crystal; symmetry; system; functional; remark; result
zb-GaN:Dy with Dy on 33.3% of cation sites; -; no applied stress, one SQS realization with cell contents Ga32Dy16N48; r2SCAN+rVV10; -; "average Bader charge of Ga 1.60 e; average Bader charge of Dy 1.87 e; average Bader charge of N -1.69 e"
adsorbate-free W (110) facet; -; "C atom (in CO; bonded to O, and to 3 W of the surface) of reacted W(CO)6 (split into C5O5W (on W) and CO (on W)), surface coverage 0.88 nm⁻²"; r2SCAN ΔSCF on r2SCAN+rVV10 geometries; "its lab check passed, but had no case like this; other products may be lower"; binding energy E_b of the carbon 1s level with respect to the Fermi energy after calibration to one experimental line 284.78 eV
carbon-depositing step CHCH(C)O* → CHCHO* + C* on the (211) face of rhodium; -; -; optB88-vdW//rev-vdW-DF2; the same calculation in rev-vdW-DF2 missed its lab check; transition-state energy relative to the adsorbed reactant 0.41 eV
samarium-doped HfO2 in the polar Pca2_1 phase, Sm on 12.5% of cation sites with compensating V_O on 3.12% of O sites; -; at zero stress, one Hf28Sm4O62 SQS realization, spatially uniform switching, roles of polar and spacer layers exchanged; r2SCAN; not checked against measurements; "polarization reversal barrier 50.1 meV per formula unit; ΔE(reversed − initial), same dopant site occupancy 46.1 meV per formula unit; spontaneous polarization P_s (half the switched charge along c) 40.4 μC/cm2"
solution-phase Si-Si bond oxidation of Si(SiH3)2(OH)-SiH3 (Si cluster model, oxidizer: Br2, solvent: water); -; extra explicit H2O: 3, etchant: 1 mol/L, mechanism: one-step oxidation; ωB97M-V/C-PCM//B3LYP-D4; this method missed its lab check; "Gibbs energy of the transition state relative to the separated reactants (2 Si-Br bonds form, Si-Si breaks and Br-Br breaks, 25 °C) 79.4 kJ/mol; Gibbs free energy change from the separated reactants to the product complex at 25 °C -311.9 kJ mol⁻¹"
gas-phase DEA reaction VOBr + e⁻ → VO⁻ + Br; -; -; ωB97M-V//ωB97X-D3(BJ); not checked against measurements; 0 K thermochemical threshold energy 2.69 eV
amorphous Al2O3 with 7.2 OH per nm²; -; "surface O atom (bonded to H and 2 Al; donating an H bond to O; 2.6 Å below the adsorbate-free surface's top heavy atom) beside intact adsorbed HfBr4, coverage 0.90 per nm²"; r2SCAN+rVV10; "one small patch, and a learned potential made the glass; the surface is metastable, as it has a lower form; a bond of the surface opens"; "bonded O–H distance 0.99 Å; minimum bond distance r_min(O–Al) 1.78 Å; maximum bond distance r_max(O–Al) 1.79 Å; d(H···O) of the donated H-bond 1.76 Å"
Mo2N; I41/amd; self-supporting film (orientation (100), thickness 0.64 nm), 3 ML, T = 300 K, I ∥ [001]; r2SCAN; not checked against measurements; "ballistic conductance normalised to width 4.63 G₀/nm; area-specific ballistic conductance G_bal/A 0.562 ×10¹⁵ S/m²; ballistic conductance per unit area relative to bulk 0.659; ratio of electrical conductivity to that of the bulk for a common constant relaxation time 0.451"
Ti surface vacancy on FeB-structured TiSi(101) with mixed Si–Ti termination; -; unreconstructed, termination with the lowest surface energy; RPBE; not checked against measurements; effective formation energy (stoichiometric bulk reference, 300 °C) 0.87 eV
aminobenzene on an otherwise adsorbate-free Ti(0001) facet; -; 0.84 intact molecules per nm²; r2SCAN+rVV10; "the slab's magnetism is unchecked; the slab's magnetism is probably much exaggerated"; "work function shift upon adsorption -0.81 eV; absolute net spin population of the adsorbate from Hirshfeld analysis 0.30 μB"
a-InGaZnO (In:Ga:Zn = 1:1:4); -; O atom (bonded to 1 In, 1 Ga and 2 Zn at 1.90 to 2.17 Å), defect-free, melt-quenched sample 1; HSE06 on r2SCAN geometries; "such values missed their lab check; a learned potential made the glass"; ¹⁷O C_Q -2.13 MHz
amorphous HfO2; -; reaction Hf-O + H2 → Hf-H + H-O of one molecule with one Hf-O bond, at one 2 Å bond picked as typical, with the attacked Hf bonded to 5 O, and the leaving O to 4 Hf at angles of 102°, 108° and 123° to the bond; r2SCAN+rVV10; "this method missed its lab check on reaction energies; a learned potential made the glass; other bonds change too; the search is unsure in glasses with a metal; the attacked bond doesn't fully break"; "reaction free energy (25 °C, 1 bar of each gas) 2.14 eV; reaction free energy (400 °C, 1 bar of each gas) 2.68 eV; reaction free energy (900 °C, 1 bar of each gas) 3.41 eV"
a-InGaZnO (In:Ga:Zn = 10:1:1); -; In atom (bonded to 6 O at 2.14 to 2.25 Å), defect-free, melt-quenched sample 4; HSE06 on r2SCAN geometries; "such values missed their lab check, which had only other elements; a learned potential made the glass"; ¹¹⁵In quadrupolar coupling constant C_Q 152 MHz
an isolated pair of neutral Ne and Os atoms; -; lowest electronic state found, head-on collision, by centre-of-mass energy; scalar-relativistic Hartree-Fock; not checked against measurements; "minimum interatomic separation R_min in a collision at 300 eV 0.726 Å; minimum interatomic separation R_min in a collision at 1000 eV 0.518 Å; minimum interatomic separation R_min in a collision at 3000 eV 0.3542 Å"
amorphous SiO2 surface with Si-CH3 species at an areal density of 4.1 nm⁻²; -; "C atom (in a molecule with no bond to the surface; bonded to O and 2 C; one of 2 alike) of intact adsorbed hexafluoroacetylacetone (enol), surface coverage 0.69 nm⁻²"; r2SCAN+rVV10; "one small patch, and a learned potential made the glass; at best metastable, as a reacted form is lower"; "bonded C–O distance 1.23 Å; lower end of the C–C bond-length range 1.43 Å; maximum C–C bond length 1.54 Å; height h above the top non-H atom of the adsorbate-free slab -0.6 Å"
intermediate of the gas-phase ligand exchange Pt(CH3)3Cp + AlH3 → PtH(CH3)3 + AlH2Cp; -; singlet state, after bond formation but before bond cleavage; PW6B95-D3(BJ)//ωB97X-D3(BJ); not checked against measurements; enthalpy minus the summed enthalpies of the isolated reactants, all at 298 K -126.2 kJ mol⁻¹
Σ49 (853)[-111] symmetric tilt grain boundary in bcc Ta; -; -; PBEsol; not checked against measurements; separation work 4.66 J m-2
RuSi; Pm-3m; randomly located ruthenium vacancy defects (V_Ru), 2.8 defects per 100 lattice sites, i.e. 6% of the Ru sublattice; PBEsol; -; "D_calc 8.39 g/cm³; ΔV/V_0 vs. the defect-free crystal with equal site count (uncertainty ≥ 0.5 percentage points) -1.3 %"
F⁻-assisted hydrolysis of the Si–Si bond in the silicon cluster model SiH(SiH3)2-SiH3 in aqueous solution; -; plus 3 explicit H2O, etchant conc. 1 M, proceeding associatively; ωB97M-V/C-PCM//B3LYP-D4; "this method missed its lab check; the change with temperature is unreliable"; base-10 logarithm of the per-bond Eyring rate in s⁻¹ at 80 °C and an etchant concentration of 1 mol L⁻¹ -6.5
gaseous CuI⁻; -; doublet, anion of: copper monoiodide; ωB97X-D3(BJ); -; "vibrational zero-point energy 0.012 eV; harm. freq. 188 cm-1"
monoclinic ZrO2; P21/c; Fe_Zr defect; r2SCAN with HSE06 band edges; "such peaks were too low in GaN; this method missed its lab check on levels"; luminescence band maximum for radiative capture of a hole by the defect with charge -2 2.98 eV
substitutional Bi on the Ta site in amorphous TaN; -; site average; r2SCAN; a learned potential made the glass; "Bader charge of Bi 0.50 e; Bader region volume of the Bi atom 19.9 Å3; Bi magnetic moment 0.0 μB; NN distance around Bi 2.38 Å"
gaseous Zn(OEt)⁺; -; cation of: ethoxozinc; ωB97M-V//ωB97X-D3(BJ); the ion is at best metastable; multiplicity of the electronic ground state 1
GaCl + H channel of gas-phase GaHCl dissociation; -; -; B2GP-PLYP-D3(BJ)//ωB97X-D3(BJ); not checked against measurements; BDE at 0 K 0.90 eV